Calculated properties

[r2SCAN] monoclinic TaO2 (P21/c), (001) surface, 5.1 Å film: valence band maximum below the vacuum level = 4.9 eV
[rVV10] tetragonal Cu2CrS4 (I-42m), two-dimensional structure, 1 layer: valence band maximum below the vacuum level = 5.5 eV
[TASK] rhombohedral Mg3V2O8 (R-3m), (0001) surface, 4.6 Å film: valence band maximum below the vacuum level = 3.5 eV
[HSE06] orthorhombic ordered Ga0.6Al0.4P0.6Sb0.4 (Imm2), (100) surface, 8.1 Å film: valence band maximum below the vacuum level = 5.6 eV
[OFR2] monoclinic La2Se3 (P21/m), (001) surface, 8.4 Å film: valence band maximum below the vacuum level = 4.0 eV
[PBEsol] YNbO4 (P2/c), (010) surface, 16.2 Å film: valence band maximum below the vacuum level = 7.1 eV
[PBEsol] ordered BiOCl0.5Br0.5, neutral antisite Br on the Cl sublattice in a sheet, under -2% of biaxial strain in its plane, 24-atom cell: valence band maximum below the vacuum level = 7.1 eV
[PBEsol] orthorhombic ordered PbSe0.5Te0.5 (Pmmn), (100) surface, 13.3 Å film: valence band maximum below the vacuum level = 4.6 eV